First-principles data

DFT-r2SCAN gives Na₂Pb(C₂O₄)₂ (space group C2/c, no. 15) a magnetic moment of 0.00 μB/atom.
DFT-HSE06 predicts that Ca₂Sn₃O₈ (space group C2/m, no. 12) has a magnetic moment of 0.00 μB/atom.